[HSE06] C21H19N3O4 in P1: calculated band-gap energy = 4.0 eV
[HSE06] Na3HfF7 in Cm: calculated band-gap energy = 8.5 eV
[r2SCAN] Rb2KMg2H7 in I4/mmm: calculated band-gap energy = 3.9 eV
[r2SCAN] Sc3Co8Zn in R3m: calculated band-gap energy = 0.0 eV
[HSE06] α-SnS: calculated band-gap energy = 1.2 eV; vs measured: band gap = 1.1 eV (orthorhombic, approximate)
[HSE06] C18H11BrCl2N2O in P-1: calculated band-gap energy = 3.3 eV
[r2SCAN] Mn2IrGe in P4/mmm: calculated band-gap energy = 0.0 eV
[HSE06] Li2LaYTe4 in P2/m: calculated band-gap energy = 1.6 eV
[HSE06] YMnFeO5 in Pbam: calculated band-gap energy = 2.4 eV
[r²SCAN+U+rVV10] Mn(CO3)(SO4) in P21/m: calculated band-gap energy = 0.9 eV
[HSE06] DyCuGe in P63mc (remark: 4f levels left out): calculated band-gap energy = 0.0 eV
[HSE06] LaMoB4 in Pbam: calculated band-gap energy = 0.5 eV
[HSE06] CoCl2·H2O in Pna21: calculated band-gap energy = 4.3 eV
[HSE06] Ti2Se3 in P-31c: calculated band-gap energy = 0.9 eV
[r²SCAN+U] YbFePoO6 in P-31c: calculated band-gap energy = 0.7 eV
[r2SCAN] Sc4FeCu in P4/mmm: calculated band-gap energy = 0.0 eV